cubic NaMgIrH6 (F-43m, cubic)
functional: MS-PBEl
calculated widest gap near the Fermi level: 3.992 eV
calculated gap between filled and empty levels: 3.992 eV